* aqueous Ge–Ge bond scission in the Ge model cluster GeH(OH)<sub>2</sub>–GeH<sub>3</sub> by HF, extra explicit waters: 3, etchant: 1 M, mechanism: associative: r²SCAN-D4/SMD//B3LYP-D4 (remark: this method missed its lab check; the change with temperature is unreliable; ωB97M-V's barriers for Ge and SiGe are far above those from measured etch rates) log₁₀(k<sub>TST</sub>/s⁻¹) per bond (80 °C, [etchant] = 1 M) -8.4
* aqueous oxidation of the Si-H bond of Si(OSiH3)3-H (a cluster model of silicon's native oxide) by peracetic acid with HF, 3 more explicit waters, c(etchant) = 1 mol/L, etchant preassembled, oxidation in multiple steps: PBE0-D3(BJ)/SMD//B3LYP-D4 (remark: this method missed its lab check; the change with temperature is unreliable) log10 of the reaction rate per bond in 1/s from the Eyring equation at 80 °C with the preassociated etchant complex at 1 M -3.1
* the aqueous cleavage of the Ge-Ge bond of Ge(GeH3)(OH)2-GeH3 (a cluster model of germanium) by water (helped by NH3), 3 further explicit waters, etchant at 1 mol/L, associative path: PBE0-D3(BJ)/SMD//B3LYP-D4 (remark: this method missed its lab check; the change with temperature is unreliable; ωB97M-V's barriers for Ge and SiGe are far above those from measured etch rates) log₁₀(k<sub>TST</sub>/s⁻¹) per bond (80 °C, [etchant] = 1 M) -3.2
* aqueous oxidation of the Si-B bond of SiH2(OH)-BH3⁻ (a cluster model of boron-doped silicon) by peracetic acid, single-step oxidation in 1 M etchant, 3 extra water molecules treated explicitly: LC-ωPBE-D3(BJ)/SMD//B3LYP-D4 (remark: this method missed its lab check; the change with temperature is unreliable) log₁₀(k<sub>TST</sub>/s⁻¹) per bond (80 °C, [etchant] = 1 M) -7.9
* Si-Si bond cleavage in Si(OH)<sub>3</sub>-SiH<sub>3</sub> (a cluster model of silicon) by H<sub>3</sub>PO<sub>4</sub> in aqueous solution, extra explicit waters: 3, etchant: 1 M, mechanism: associative: r²SCAN-D4/SMD//B3LYP-D4 (remark: this method missed its lab check; the change with temperature is unreliable) log₁₀(k<sub>TST</sub>/s⁻¹) per bond (80 °C, [etchant] = 1 M) -2.4, log₁₀(k<sub>TST</sub>/s⁻¹) per bond (160 °C, [etchant] = 1 M) -1.6
* the aqueous cleavage of the Sn-O bond of Sn(OH)3-OGa(OH)2(H2O) (a cluster model of an oxide of In, Ga, Zn or Sn, such as IGZO or ITO) by HF2⁻, 3 further explicit waters, etchant at 1 mol/L, a path on which the metal first binds the new group: PBE0-D3(BJ)/SMD//B3LYP-D4 (remark: this method missed its lab check; the change with temperature is unreliable; the metal has fewer neighbors than in many solids, so may react far more easily than its film; the metal may hold too few waters; ωB97M-V's barriers on metals are below measured ones; forms with a further bridge, which can be much lower, were left out) log₁₀(k<sub>TST</sub>/s⁻¹) per bond (80 °C, [etchant] = 1 M) 6.5
* the aqueous cleavage of the B-O bond of B(OH)2-OPO(OH)2 (a cluster model of borophosphosilicate glass) by water, 3 further explicit waters, in pure water, associative path: LC-ωPBE-D3(BJ)/SMD//B3LYP-D4 (remark: this method missed its lab check; the change with temperature is unreliable) log10 of the pseudo-first-order Eyring rate constant per bond in s⁻¹ at 80 °C in pure water 9.0, log10 of the pseudo-first-order Eyring rate constant per bond in s⁻¹ at 160 °C in pure water 8.6
* the aqueous oxidation of the Si-H bond of Si(OSiH3)(SiH3)(OH)-H (a cluster model of silicon with oxygen) by HO2⁻, 3 further explicit waters, etchant at 1 mol/L, multistep oxidation: PBE0-D3(BJ)/SMD//B3LYP-D4 (remark: this method missed its lab check; the change with temperature is unreliable) log₁₀(k<sub>TST</sub>/s⁻¹) per bond (80 °C, [etchant] = 1 M) 5.8
* the aqueous cleavage of the Ge-O bond of GeCl3-OGeH3 (a cluster model of GeO2) by acid hydrolysis with H3O⁺, 3 further explicit waters, etchant at 1 mol/L, associative path: r²SCAN-D4/SMD//B3LYP-D4 (remark: this method missed its lab check; the change with temperature is unreliable) log₁₀(k<sub>TST</sub>/s⁻¹) per bond (80 °C, [etchant] = 1 M) 1.7, log₁₀(k<sub>TST</sub>/s⁻¹) per bond (160 °C, [etchant] = 1 M) 1.9
* aqueous Si(OH)<sub>3</sub>-N(CH<sub>3</sub>)<sub>2</sub> + HF<sub>2</sub>⁻ reaction (Si–N cleavage, SiCN cluster model), extra explicit waters: 3, etchant: 1 M, mechanism: associative: r²SCAN-D4/SMD//B3LYP-D4 (remark: this method missed its lab check; the change with temperature is unreliable; ωB97M-V's Si-N barriers are far below those from measured etch rates) log₁₀(k<sub>TST</sub>/s⁻¹) per bond (80 °C, [etchant] = 1 M) 8.6
* the aqueous oxidation of the Si-Si bond of SiH(SiH3)(OH)-SiH3 (a cluster model of silicon) by HO2⁻, 3 further explicit waters, etchant at 1 mol/L, multistep oxidation: LC-ωPBE-D3(BJ)/SMD//B3LYP-D4 (remark: this method missed its lab check; the change with temperature is unreliable) log₁₀(k<sub>TST</sub>/s⁻¹) per bond (80 °C, [etchant] = 1 M) 5.0
* H<sub>2</sub>SO<sub>4</sub>-mediated In–O bond scission in the In<sub>2</sub>O<sub>3</sub> model cluster In(OH)<sub>2</sub>(H<sub>2</sub>O)-OIn(OH)<sub>2</sub>(H<sub>2</sub>O) in water, microsolvated by 3 additional H2O, c(preassociated etchant) = 1 mol/L, entering ligand first adds to the metal center: LC-ωPBE-D3(BJ)/SMD//B3LYP-D4 (remark: this method missed its lab check; the change with temperature is unreliable; the metal has fewer neighbors than in many solids, so may react far more easily than its film; the metal may hold too few waters; ωB97M-V's barriers on metals are below measured ones; forms with a further bridge, which can be much lower, were left out) log10 of the reaction rate per bond in 1/s from the Eyring equation at 80 °C with the preassociated etchant complex at 1 M 4.5, log10 of the reaction rate per bond in 1/s from the Eyring equation at 160 °C with the preassociated etchant complex at 1 M 5.9
* aqueous GeH<sub>2</sub>(OH)-SiH<sub>3</sub> + OH⁻ reaction (Ge–Si cleavage, SiGe cluster model), extra explicit waters: 3, etchant: 1 M, mechanism: associative: LC-ωPBE-D3(BJ)/SMD//B3LYP-D4 (remark: this method missed its lab check; the change with temperature is unreliable; ωB97M-V's barriers for Ge and SiGe are far above those from measured etch rates) log₁₀(k<sub>TST</sub>/s⁻¹) per bond (80 °C, [etchant] = 1 M) -4.0
* the aqueous cleavage of the Si-O bond of Si(OH)2F-OSi(OH)3 (a cluster model of SiO2) by OH⁻, 6 further explicit waters, etchant at 1 mol/L, associative path: ωB97M-V/C-PCM//B3LYP-D4 (remark: this method missed its lab check; the change with temperature is unreliable) log₁₀(k<sub>TST</sub>/s⁻¹) per bond (80 °C, [etchant] = 1 M) 6.1
* Ga–Sb bond oxidation in Ga(OH)<sub>2</sub>(H<sub>2</sub>O)-SbH<sub>2</sub> (GaSb cluster model) by aqueous H<sub>2</sub>O<sub>2</sub>, microsolvated by 3 additional H2O, c(etchant) = 1 mol/L, oxidation in multiple steps: PBE0-D3(BJ)/SMD//B3LYP-D4 (remark: this method missed its lab check; the change with temperature is unreliable; B3LYP-D4 and ωB97M-V disagree, so the saddle may be misplaced; the metal has fewer neighbors than in many solids, so may react far more easily than its film; the metal may hold too few waters; ωB97M-V's barriers on metals are below measured ones) log₁₀(k<sub>TST</sub>/s⁻¹) per bond (80 °C, [etchant] = 1 M) -1.4
* Si–N bond cleavage by F⁻ in the silicon nitride cluster model Si(NH<sub>2</sub>)<sub>2</sub>(OH)-NH<sub>2</sub> in aqueous solution, extra explicit waters: 3, etchant: 1 M, mechanism: associative: LC-ωPBE-D3(BJ)/SMD//B3LYP-D4 (remark: this method missed its lab check; the change with temperature is unreliable; ωB97M-V's Si-N barriers are far below those from measured etch rates) log₁₀(k<sub>TST</sub>/s⁻¹) per bond (80 °C, [etchant] = 1 M) 1.5
* aqueous-phase reaction of F⁻ with Ge(GeH<sub>3</sub>)<sub>2</sub>(SiH<sub>3</sub>)-H (SiGe cluster model) that breaks the Ge-H bond, reactants plus 3 explicit H2O, etchant conc. 1 M, direct non-adduct route: PBE0-D3(BJ)/SMD//B3LYP-D4 (remark: this method missed its lab check; the change with temperature is unreliable; ωB97M-V's barriers for Ge and SiGe are far above those from measured etch rates) log₁₀(k<sub>TST</sub>/s⁻¹) per bond (80 °C, [etchant] = 1 M) -13.5
* the aqueous oxidation of the Si-H bond of SiH(SiH3)2-H (a cluster model of silicon) by H2O2, 3 further explicit waters, etchant at 1 mol/L, multistep oxidation: DLPNO-CCSD(T)/CBS//B3LYP-D4 plus ωB97M-V/SMD solvation (remark: this method missed its lab check; the change with temperature is unreliable) log₁₀(k<sub>TST</sub>/s⁻¹) per bond (80 °C, [etchant] = 1 M) -10.5
* aqueous cleavage of the Si-N bond of Si(NH2)-NH at a corner of the cage Si4(NH)6, whose other corners bear H (a cluster model of silicon nitride) by water, associative pathway in pure water, 3 extra explicit H2O: r²SCAN-D4/SMD//B3LYP-D4 (remark: this method missed its lab check; the change with temperature is unreliable; ωB97M-V's Si-N barriers are far below those from measured etch rates) log10 of the pseudo-first-order Eyring rate constant per bond in s⁻¹ at 80 °C in pure water 1.4, log10 of the pseudo-first-order Eyring rate constant per bond in s⁻¹ at 160 °C in pure water 1.9
* aqueous-phase Si–C scission by HF in the Si(OH)<sub>3</sub>-C(SiH<sub>3</sub>)<sub>3</sub> cluster model of SiC or SiCO, extra explicit waters: 3, etchant: 1 M, mechanism: associative: PBE0-D3(BJ)/SMD//B3LYP-D4 (remark: this method missed its lab check; the change with temperature is unreliable; rough, as its top isn't a saddle) log₁₀(k<sub>TST</sub>/s⁻¹) per bond (80 °C, [etchant] = 1 M) -3.7
* reaction GeH<sub>2</sub>(GeH<sub>3</sub>)-GeH<sub>3</sub> + H2O (Ge-Ge cleavage, aqueous, Ge cluster model), 3 additional explicit water molecules, pure water, direct pathway without an adduct: LC-ωPBE-D3(BJ)/SMD//B3LYP-D4 (remark: this method missed its lab check; the change with temperature is unreliable; rough, as its top isn't a saddle; ωB97M-V's barriers for Ge and SiGe are far above those from measured etch rates) log10 of the pseudo-first-order Eyring rate constant per bond in s⁻¹ at 80 °C in pure water -15.7, log10 of the pseudo-first-order Eyring rate constant per bond in s⁻¹ at 160 °C in pure water -11.7
* hydrolysis of the Si-Si bond in SiF<sub>3</sub>-SiH<sub>3</sub> (a cluster model of silicon) in aqueous solution, associative pathway in pure water, 3 extra explicit H2O: PBE0-D3(BJ)/SMD//B3LYP-D4 (remark: this method missed its lab check; the change with temperature is unreliable) log10 of the pseudo-first-order Eyring rate constant per bond in s⁻¹ at 80 °C in pure water -2.7, log10 of the pseudo-first-order Eyring rate constant per bond in s⁻¹ at 160 °C in pure water -1.3
* SiF<sub>3</sub>-SnH<sub>3</sub> + CH3C(O)OOH reaction in water (Si-Sn bond oxidation, cluster model of SiGeSn), microsolvated by 3 additional H2O, c(etchant) = 1 mol/L, oxidation in multiple steps: r²SCAN-D4/SMD//B3LYP-D4 (remark: this method missed its lab check; the change with temperature is unreliable) log₁₀(k<sub>TST</sub>/s⁻¹) per bond (80 °C, [etchant] = 1 M) 7.5
* the aqueous cleavage of the Si-Sn bond of SiF3-SnH3 (a cluster model of SiGeSn) by water, 3 further explicit waters, in pure water, associative path: r²SCAN-D4/SMD//B3LYP-D4 (remark: this method missed its lab check; the change with temperature is unreliable) log10 of the pseudo-first-order Eyring rate constant per bond in s⁻¹ at 80 °C in pure water 5.7, log10 of the pseudo-first-order Eyring rate constant per bond in s⁻¹ at 160 °C in pure water 5.4
* the aqueous cleavage of the Al-N bond of Al(OH)2(H2O)-NHAl(OH)2(H2O) (a cluster model of AlN) by two HF, 3 further explicit waters, etchant at 1 mol/L, its parts already together, a path on which the metal first binds the new group: LC-ωPBE-D3(BJ)/SMD//B3LYP-D4 (remark: this method missed its lab check; the change with temperature is unreliable; rough, as its top isn't a saddle; the metal has fewer neighbors than in many solids, so may react far more easily than its film; the metal may hold too few waters; ωB97M-V's barriers on metals are below measured ones; forms with a further bridge, which can be much lower, were left out) log10 of the reaction rate per bond in 1/s from the Eyring equation at 80 °C with the preassociated etchant complex at 1 M 4.1
* the aqueous oxidation of the Si-H bond of Si(OSiH3)(SiH3)(OH)-H (a cluster model of silicon with oxygen) by H2O2, 3 further explicit waters, etchant at 1 mol/L, multistep oxidation: DLPNO-CCSD(T)/CBS//B3LYP-D4 plus ωB97M-V/SMD solvation (remark: this method missed its lab check; the change with temperature is unreliable) log₁₀(k<sub>TST</sub>/s⁻¹) per bond (80 °C, [etchant] = 1 M) -5.6
* aqueous-phase reaction of HF<sub>2</sub>⁻ with Ge(GeH<sub>3</sub>)F<sub>2</sub>-GeH<sub>3</sub> (Ge cluster model) that breaks the Ge-Ge bond, extra explicit waters: 3, etchant: 1 M, mechanism: associative: LC-ωPBE-D3(BJ)/SMD//B3LYP-D4 (remark: this method missed its lab check; the change with temperature is unreliable; the vibrations don't confirm a saddle; B3LYP-D4 and ωB97M-V disagree, so the saddle may be misplaced; ωB97M-V's barriers for Ge and SiGe are far above those from measured etch rates) log₁₀(k<sub>TST</sub>/s⁻¹) per bond (80 °C, [etchant] = 1 M) -11.0
* HF<sub>2</sub>⁻ attack on cluster-modeled low-k organosilicate (Si(OH)<sub>3</sub>-CH<sub>3</sub>) in water with Si-C bond rupture, extra explicit waters: 3, etchant: 1 M, mechanism: associative: DLPNO-CCSD(T)/CBS//B3LYP-D4 plus ωB97M-V/SMD solvation (remark: this method missed its lab check; the change with temperature is unreliable; B3LYP-D4 and ωB97M-V disagree, so the saddle may be misplaced) log₁₀(k<sub>TST</sub>/s⁻¹) per bond (80 °C, [etchant] = 1 M) -11.6
* aqueous-phase Si-H cleavage reaction between NH<sub>3</sub> and the Si(SiH<sub>3</sub>)<sub>3</sub>-H cluster representing silicon, reactants plus 3 explicit H2O, etchant conc. 1 M, direct non-adduct route: r²SCAN-D4/SMD//B3LYP-D4 (remark: this method missed its lab check; the change with temperature is unreliable) log₁₀(k<sub>TST</sub>/s⁻¹) per bond (80 °C, [etchant] = 1 M) -12.0
* the aqueous oxidation of the Si-As bond of SiH2(OH)-AsH2 (a cluster model of arsenic-doped silicon) by peracetic acid, 3 further explicit waters, etchant at 1 mol/L, multistep oxidation: r²SCAN-D4/SMD//B3LYP-D4 (remark: this method missed its lab check; the change with temperature is unreliable; B3LYP-D4 and ωB97M-V disagree, so the saddle may be misplaced) log₁₀(k<sub>TST</sub>/s⁻¹) per bond (80 °C, [etchant] = 1 M) 4.6
* Zr-N cleavage by aqueous OH⁻ etchant on surface-oxidized Zr nitride (surface cluster model Zr(OH)<sub>3</sub>-NHZr(OH)<sub>3</sub>), hydrolysis in 1 M etchant with 3 extra explicit solvent waters: PBE0-D3(BJ)/SMD//B3LYP-D4 (remark: this method missed its lab check; the change with temperature is unreliable; rough, as its top isn't a saddle; the metal has fewer neighbors than in many solids, so may react far more easily than its film; the metal may hold too few waters; ωB97M-V's barriers on metals are below measured ones; forms with a further bridge, which can be much lower, were left out) log₁₀(k<sub>TST</sub>/s⁻¹) per bond (80 °C, [etchant] = 1 M) 7.0
* NH<sub>4</sub>⁺-assisted Si–O cleavage by aqueous HF<sub>2</sub>⁻ in the Si(OH)<sub>3</sub>-OSi(OH)<sub>3</sub> model of SiO<sub>2</sub>, 3 additional explicit water molecules, 1 M preassociated etchant, associative pathway: LC-ωPBE-D3(BJ)/SMD//B3LYP-D4 (remark: this method missed its lab check; the change with temperature is unreliable) log10 of the reaction rate per bond in 1/s from the Eyring equation at 80 °C with the preassociated etchant complex at 1 M 4.6